Computed values

When a substitutional Be impurity at the Ba site in rhombohedral TiBaO3 is calculated with DD-RSH-CAM, the closest beryllium–oxygen distance, charge state +2 is 1.53 Å, the Be displacement from the ideal lattice site, charge state +2 is 1.47 Å, the closest beryllium–oxygen distance, charge state 0 is 1.55 Å and the Be displacement from the ideal lattice site, charge state 0 is 1.56 Å.
When the reaction Ru(chd)(CO)3* → Ru(cyclo[CH2CHCHCHCHCH])(CO)3* + H* on Al/Ru-terminated RuAl(110) (chd: 1,3-cyclohexadiene) is calculated with harmonic transition-state theory on optB88-vdW//rev-vdW-DF2 (remark: the same calculation in rev-vdW-DF2 missed its lab check on barriers; the barrier may be far too high, as the path may not begin at the reactant's lowest pose), the 200 °C forward rate constant, log10(k/s⁻¹) is -1.9, the 300 °C forward rate constant, log10(k/s⁻¹) is 1.0, the 400 °C forward rate constant, log10(k/s⁻¹) is 3.1 and the log₁₀ of the surface reaction probability per collision from the gas phase at 300 °C is 0.0.
When vanadium at an interstitial site in zinc-blende Si0.5Ge0.5 (an ordered alloy, charge 0, spin 1/2, about C3v symmetry, nucleus: Si with 4 Ge at 2.39 to 2.48 Å and 1 V at 2.43 Å, 2.43 Å from the atom with the most spin, mean of 3 alike) is calculated with HSE06 (remark: the ground state is unsure; the isotropic part lacks core polarization), the A_iso(²⁹Si) is 76.0 MHz and the axial component b of the ²⁹Si hyperfine tensor (A∥ = a + 2b) is 1.74 MHz.
When the etch step OH(g) → OH (on the site's own Si and its neighbour Si), with the surface's Si-Si parted (the first reaction of OH• near the Si-Si back bond of (*Si)(*SiH)2Si(OH)) on Si(110), with one H on each top Si atom (1.25 nm² cell) is calculated with HSE06-D3(BJ)//r2SCAN+rVV10 with a CCSD(T) cluster correction (remark: this method missed its lab check on barriers; a barrierless path may exist; a lower path may exist; another bond may react more easily; semilocal DFT tends to lower or remove radicals' barriers), the ΔE‡ relative to the initial state is 0.17 eV, the transition state energy with respect to the separated reactants is -1.72 eV and the barrier height for the reverse reaction is 0.18 eV.
We ran r2SCAN on an In atom (bonded to 6 O; 3.58 Å from the defect) at an O vacancy holding two H (charge +2; as one H on metal and a hydroxyl; the missing O was bonded to 3 In and 1 Ga; nearest metals Ga at 2.0 Å, In at 2.1 Å, In at 2.2 Å, In at 2.4 Å and In at 3.6 Å) in amorphous In-Ga-O with In:Ga = 3:1 (remark: not checked against measurements; a learned potential made the glass; without the cell's charged background, about 0.2 eV higher per unit of positive charge; with the core hole its sign may differ) and found that its In 1s XPS binding energy shift (initial-state approximation) referenced to the mean of all In sites in the defect-free film is 0.08 eV and its In 1s binding energy shift in the initial-state approximation, relative to the same atom without the defect is 0.15 eV.
When the reaction Ge-Se + HCl → Ge-Cl + H-Se of one molecule with one Ge-Se bond in amorphous GeSe (at one 2.4 Å bond picked as typical, with the attacked Ge bonded to 4 Se, and the leaving Se to 2 Ge at an angle of 98° to the bond) is calculated with PBE0-D3(BJ) on r2SCAN+rVV10 geometries (remark: a learned potential made the glass), the computed E_LUMO − E_HOMO at Γ for the starting cell without the molecule is 1.92 eV, the computed E_g (supercell, Γ, pre-reaction complex) is 2.01 eV and the computed product-state energy gap of the cell at the Gamma point is 1.78 eV.
When N at the coincidence interface of Rh(111) with N-terminated WC-type TaN(0001) (1.00 nm² of interface per solute atom, surface cell ratio 16:13, relative rotation 13.9°, residual TaN strain 1.5% / 1.5%) is calculated with PBEsol (remark: the same calculation in r2SCAN missed its lab check; an idealized interface, with no sites tried inside the TaN; the fracture surfaces are metastable), the Rice-Wang strengthening energy per solute atom (positive = strengthening, negative = embrittling), solute remaining on the Rh surface is -1.78 eV.
We ran LDA on polar orthorhombic (Pca21) ZrO2 with La on 12.5% of the cation sites and Mo on 6.25% of the cation sites (stress-free, one quasi-random Zr26La4Mo2O64 cell, single domain, axis 1 the long one and 3 along the polarization as counted from fluorite) (remark: not checked against measurements) and found that its C11 is 303 GPa, its C22 is 326 GPa, its C33 is 337 GPa, its C23 is 137 GPa, its C13 is 119 GPa and its C12 is 127 GPa.
When the gas-phase dissociation WHEt5 → WEt5 + H is calculated with PBE0-D3(BJ)//ωB97X-D3(BJ) (remark: not checked against measurements), the BDE(0 K) is 2.03 eV.
When the gas-phase reaction Zr(N(CH3)2)4 + C6H5OH → Zr(OC6H5)(N(CH3)2)3 + HN(CH3)2 (second reactant: a molecular model of a phenolic hydroxyl; surface modeled: an oxidised carbon mask, or a resist) is calculated with ωB97X-D3(BJ), the S(products) − S(reactants) at 298 K and 1 bar is -4.7 J/(mol K) and the ΔZPE of reaction is 3.9 kJ mol⁻¹.
When amorphous solid Ru30Si45N25 (liquid-quenched) is calculated with r2SCAN on PBEsol geometries (remark: a learned potential made the glass), the total DOS per atom at the Fermi energy is 0.25 states/(eV atom).
When a Ga atom (bonded to 4 O; 3.24 Å from the defect) at an O vacancy holding two H (charge 0; as two H on metals; the missing O was bonded to 1 Ga and 2 Zn; nearest metals Ga at 1.9 Å, Zn at 1.9 Å, Zn at 2.1 Å, Zn at 3.1 Å and Ga at 3.3 Å) in amorphous 1:1:2 indium-gallium-zinc oxide is calculated with LAK on r2SCAN geometries (remark: such values missed their lab check; a learned potential made the glass), the NQCC C_Q for Ga-71 is -6.8 MHz.
We ran ωB97M-V//ωB97X-D3(BJ) on gaseous Mo(GeH2Cl)Cl4 and found that its spin multiplicity M of the ground electronic state is 2.
We ran HISS on an O vacancy near the interface of SiO2 on a Si0.5Ge0.5(001) layer strained to the Si lattice (2.0 Å into the amorphous SiO2 from interface 1, total charge 0, reaction: Si-Si + HF → Si-F + H-Si) (remark: one path at one site in one model; an end point may not be fully relaxed; not checked against measurements) and found that its relative energy of the initial state (zero: separated neutral site and HF gas molecule) is -0.06 eV.
When H at an interstitial site in A-La2O3 (charge -1, D3d symmetry, atom: the defect's H, with 6 O and 6 La as neighbours) is calculated with r2SCAN, the maximum eigenvalue of the atom's 3×3 on-site Hessian block (all other atoms frozen) is 3.48 eV/Å², the on-site force constant along the intermediate principal axis (all other atoms fixed) is 3.43 eV/Å², the on-site IFC (softest axis, other atoms fixed) is 1.75 eV/Å² and the decrease in harmonic zero-point energy on replacing hydrogen with deuterium is 47 meV.
When Al(N(CH3)2)3 adsorbed on Al/Sc-terminated Al3Sc(111) precovered with 2.0 acac per nm² (2.03 nm² cell, acac: acetylacetonate) is calculated with rev-vdW-DF2 (remark: the layer rearranges into a higher form than its reference, and a lower one may exist), the work-function difference between the surface with and without the adsorbate is -0.17 eV and the highest harmonic wavenumber of the adsorbate is 3032 cm-1.
We ran rev-vdW-DF2 on the band of the antisymmetric C-H stretch of CH3 bonded to Si (6 modes per cell) at the reacting site before the step O-SiMe3* + AlMe2(OiPr) → O-AlMe(OiPr)* + SiMe4 (earlier: SiMe3(NMe2) binds at O-H and loses NMe2 as HNMe2) on α-cristobalite SiO2(101) slab bearing 4.9 single silanols (≡Si-OH) per square nanometer of surface (1.6 nm² supercell) (remark: not checked against measurements) and found that its surface-normal component of the infrared intensity per cell is 14 km/mol.
When Ga on Mg's site next to Li on Mg's site in MgO (space group Fm-3m) (charge +1, spin 1/2, about Cs symmetry, nucleus: O with 5 Mg at 2.06 to 2.10 Å and 1 Li at 2.10 Å, 2.98 Å from the atom with the most spin, mean of 2 alike) is calculated with r2SCAN on HSE06 geometries (remark: HSE06, which gave the structure, may spread the hole too far), the oxygen-17 quadrupole coupling constant (QCC) is -1.17 MHz and the spin-up minus spin-down electron count in the atom's Voronoi cell is 0.065 electrons.
We ran r2SCAN-D4/SMD//B3LYP-D4 on acid hydrolysis of the Si-C bond of Si(OH)3-CH2F by H3O⁺ in water (cluster model of an as-deposited or plasma-treated low-k film) (associative attack at 1 molar etchant, with 3 more water molecules included explicitly) (remark: this method missed its lab check; probably too high, as the hydronium must stay beside the bond) and found that its Gibbs free energy of the reactant complex relative to the separated reactants at 25 °C is 23.0 kJ mol⁻¹, its Gibbs energy of activation Δ‡G for TS1 measured from the isolated reactants (formation of the Si-O bond, 25 °C) is 61.3 kJ mol⁻¹, its relative Gibbs energy of the intermediate adduct (25 °C, separated reactants taken as zero) is 54.4 kJ mol⁻¹, its G(TS2) − ΣG(isolated reactants) for Si–C breaking with 2 H transfers at 25 °C is 176.3 kJ mol⁻¹ and its relative free energy of the product complex (PC) at 25 °C, with the sum of the isolated reactants set to zero is -77.1 kJ mol⁻¹.
When a substitutional Mo impurity at the Ti site in rutile TiO2 (space group #136) (charge -1, spin 3/2, about D2h symmetry, nucleus: Ti with 6 O at 1.92 to 2.00 Å, 3.56 Å from the atom with the most spin, mean of 4 alike) is calculated with r2SCAN on HSE06 geometries, the spin-up minus spin-down electron count in the atom's Voronoi cell is 0.054 electrons.
We ran B3LYP-D4/C-PCM on aqueous Cd-Se scission with HCl as the etching species (Cd(OH)(H2O)2-SeH cluster for CdSe) (3 more waters included explicitly, 1 mol dm⁻³ etchant with its components already associated, metal first takes up the new ligand) (remark: this method missed its lab check; the metal has fewer neighbors than in many solids, so may react far more easily than its film; the metal may hold too few waters; ωB97M-V's barriers on metals are below measured ones) and found that its Gibbs free energy increase at 25 °C between the two points that define the ωB97M-V barrier is 59.5 kJ mol⁻¹.
We ran r2SCAN+rVV10//rev-vdW-DF2 on the reaction Ir(acac)3* → Ir(CH3C(O)CC(CH3)O)(acac)2* + H* on Ir(211) precovered with 5.5 O per nm² (1.82 nm² cell, acac: acetylacetonate) (remark: the same calculation in rev-vdW-DF2 missed its lab check on clean surfaces' barriers; the layer rearranges into a higher form than its reference, and a lower one may exist; the search may have missed a lower arrangement of the layer) and found that its energy barrier for the surface reaction from the adsorbed initial state is 1.23 eV and its ΔΔE_TS (covered − clean, each vs. gas phase) is 1.96 eV.
We ran PBEsol on the band of the C-H stretch of CH bonded to two C and Co (2 modes per cell) at the reacting site after the step aniline → NHPh* + H* (aniline dissociates at a bond to H) on Co(0001) with no preadsorbed species (0.8 nm² supercell) (remark: the product may have lower forms) and found that its ⟨d⟩ of the stretching bonds is 1.096 Å.
When the reaction Rh(EtCp)(cod)* + O* → Rh(EtCp)* + cyclo[CH(O)CH2CH2CHCHCH2CH2CH]* on Rh(211) precovered with 7.9 O per nm² (1.78 nm² cell, cod: 1,5-cyclooctadiene) is calculated with rev-vdW-DF2 (remark: this method missed its lab check on clean surfaces' barriers; the barrier may be too high, as the path starts above the reactants' lowest state; the layer rearranges into a higher form than its reference, and a lower one may exist; the clean surface was searched harder than the layer; only an estimate, as no saddle converged; it binds differently on the clean surface; the clean surface's cell may differ in width; the clean surface's value is doubtful), the ΔΔE_TS (covered − clean, each vs. gas phase) is 2.72 eV.